Task: estimate the r2SCAN+rVV10 result for the reaction HfCl4 → HfCl3* + Cl* at a full inhibitor layer of acetylacetone (enol) (bound by Hacac → C5H7O2* + ½ H2; 3.3 per nm²), less one molecule per cell, on pristine Mo(110) (1.54 nm² cell).
Answer: q_B(reacting Mo, TS) from Bader charge analysis 0.14 e, q_B(reacting Hf, TS) from Bader charge analysis 2.28 e and q_B(reacting Cl, TS) from Bader charge analysis -0.65 e

Task: estimate the r2SCAN+rVV10 result for Y-substituted ZrO2 in the monoclinic P21/c structure (6.25% of cation sites, filled layer by layer in adjacent planes normal to the polar phase's c axis) with charge-balancing vacancies on 1.56% of the O sublattice (stress-free, Zr30Y2O63 cell) (remark: not checked against measurements).
Answer: bulk modulus K (VRH) 180 GPa and shear modulus G (VRH) 87 GPa

Task: estimate the PBEsol + Boltzmann transport with a constant mean free path result for Zr7P4 in C2/m, monoclinic (r2SCAN structure, axes b < c < a) (remark: the same calculation in r2SCAN missed its lab check; the mean Hall coefficient's sign depends on the scattering that is assumed; so anisotropic that a polycrystal's value can lie far from the mean).
Answer: direction-averaged ordinary low-field Hall coefficient R_H at 295 K (negative for electrons) -1.51 ×10⁻¹⁰ m³/C

Task: estimate the transition-state theory on r2SCAN+rVV10 result for the reaction O-H* + HfCp(NMe2)3 → O-Hf(C5H5)(NMe2)2* + HNMe2 (HfCp(NMe2)3 = (cyclopentadienyl)tris(dimethylamido)hafnium) at a full inhibitor layer of aniline (bound by aniline + OH* → C6H6N* + H2O; 4.2 per nm²) on a-HfO2 (6.7 OH/nm²) (1.19 nm² cell, gas at 10 Pa) (remark: not checked against measurements; a spectator ligand has slipped on or left its metal; a surface atom is drawn up, over an unknown barrier; an unconfirmed saddle; one patch of a glass that a learned potential made; with estimated vibrations).
Answer: common logarithm of the rate coefficient for the reverse process (per second) at 250 °C 8.2

Task: estimate the r2SCAN with half a core hole result for an O atom (of a hydroxyl; neighbours Ga at 2.02 Å (which has 5 O), Zn at 2.02 Å (5 O), Ga at 2.08 Å (5 O); H at 0.970 Å; 0.97 Å from the defect) at interstitial H (charge +1; as a hydroxyl; nearest metals Ga at 2.4 Å, Ga at 2.7 Å, Zn at 2.7 Å, Ga at 2.8 Å and Ga at 3.2 Å) in amorphous InGaZnO4 (1 eV broadening, energy scale calibrated to ZnO's measured peak) (remark: not checked against measurements; a learned potential made the glass; includes a lasting rearrangement of the glass).
Answer: σ_peak (O K-edge absorption, 1st of 3 peaks) 1.24 Mb, cross section at the 2nd of 3 maxima in the O K-edge NEXAFS 1.23 Mb and maximum cross-section of the 3rd of 3 peaks in the O K-edge absorption spectrum 0.99 Mb

Q: What does ωB97M-V//ωB97X-D3(BJ) give for gaseous ZrF3(OMe2) (name: (dimethyl ether)trifluorozirconium) (remark: not checked against measurements)?
A: The adiabatic ionisation energy is 5.73 eV.

Task: estimate the PBEsol (partly with r2SCAN force constants) + T-matrix result for Se on O's site in MgO in Fm-3m (neutral) (remark: not checked against measurements).
Answer: phonon-scattering resonance frequency f_res 4.9 THz

Q: What does r2SCAN+rVV10 give for substitutional Fe on the Mo site next to S vacancy in freestanding 2H-MoS2 monolayer (remark: a lower bound, as the guest's own compounds aren't counted; not checked against measurements)?
A: The formation energy at q = 0 under molybdenum-rich conditions with body-centered cubic iron as the Fe source is 3.72 eV and the formation energy at q = 0 under sulfur-rich conditions with body-centered cubic iron as the Fe source is 2.33 eV.

Task: estimate the RPBE//rev-vdW-DF2 result for cleavage of adsorbed cyclo[CH(SiI3)CHCHCHCH] into adsorbed cyclopentadienyl and adsorbed SiI3 on the Si-terminated CoSi2(111) surface (remark: the reactant is unbound in this method, so this means little).
Answer: forward activation barrier from the adsorbed reactant 1.09 eV

Task: estimate the binary-encounter-Bethe (BEB) theory on Hartree-Fock orbitals with an ωB97M-V threshold result for gaseous GaH(OEt) (name: ethoxohydridogallium) (remark: not checked against measurements).
Answer: electron-impact TICS at 70 eV 10.2 Å², electron-impact TICS at 100 eV 10.1 Å², electron-impact TICS at 200 eV 8.26 Å², electron-impact TICS at 500 eV 5.10 Å² and electron-impact TICS at 1000 eV 3.19 Å²

Q: What does rev-vdW-DF2//r2SCAN+rVV10 give for the reaction O-H* + Ru(EtCp)2 → O-Ru(EtCp)* + EtCpH (Ru(EtCp)2 = bis(ethylcyclopentadienyl)ruthenium) at a full inhibitor layer of bis(dimethylamino)dimethylsilane (bound by SiMe2(NMe2)2 + H* → SiC4H12N* + C2H7N; 0.7 per nm²) on SiOCH model surface of methylated a-SiO2 (2.8 Si-CH3/nm², 1.4 OH/nm²) (1.45 nm² cell) (remark: not checked against measurements; an unconfirmed saddle; one patch of a glass that a learned potential made; the slab may have a lower form)?
A: The TS energy relative to separated reactants is 1.70 eV, the E_a from the adsorbed state is 2.41 eV and the change in transition-state energy due to the inhibitor (inhibited − uninhibited, most favorable site on each) is 0.50 eV.

Q: What does B3LYP-D4/C-PCM with no outer waters give for aqueous [In(NH3)3(OH)(H2O)2]²⁺ (octahedral, singlet)?
A: The shortest bond length from In to ammonia is 2.255 Å, the longest bond length from In to ammonia is 2.268 Å, the r(In-OH) is 2.076 Å and the In–O_w bond distance is 2.343 Å.

Q: What does r2SCAN+rVV10 give for the reaction Si-N + H2 → Si-H + H-N of one molecule with one Si-N bond in Si-rich hydrogenated amorphous silicon nitride (a-SiN:H, 13 at.% H, Si52N56H16 supercell) (at one 1.71 Å bond picked as typical, with the attacked Si bonded to 4 N, and the leaving N to 3 Si at angles of 105° and 117° to the bond) (remark: the glass is a bond-switching model)?
A: The zero-point correction ΔE_ZPE for the intact molecule adjacent to the bond before reaction (vs. isolated molecule and pristine glass) is 0.08 eV.

Task: estimate the GGA-PBEsol result for Bi3Se4 in R-3m, rhombohedral (r2SCAN structure) (remark: without dispersion, so weakly bound layers or chains may lie too far apart).
Answer: ⟨v_F⟩ 5.91 ×10⁵ m/s

Q: What does harmonic transition-state theory on r2SCAN+rVV10//rev-vdW-DF2 give for SiHCl2* dissociation to SiCl2* + H* on Si-terminated IrSi(011) (cell axes ordered b < a < c) (remark: the same calculation in rev-vdW-DF2 missed its lab check on barriers; a lower path, on which other bonds change too, may exist)?
A: The log10 of the forward rate constant in s⁻¹ at 200 °C is 8.2, the log10 of the forward rate constant in s⁻¹ at 300 °C is 9.1, the log10 of the forward rate constant in s⁻¹ at 400 °C is 9.7 and the log10 of the reverse rate constant in s⁻¹ at 300 °C, per site at unit coverages is 5.6.

Q: What does rev-vdW-DF2 give for HI adsorbed on W(110) (remark: this method missed its lab check on binding energies)?
A: The Gibbs adsorption energy within the harmonic approximation at 200 °C and 10 Pa is 0.25 eV, the Gibbs adsorption energy within the harmonic approximation at 300 °C and 10 Pa is 0.48 eV and the Gibbs adsorption energy within the harmonic approximation at 400 °C and 10 Pa is 0.70 eV.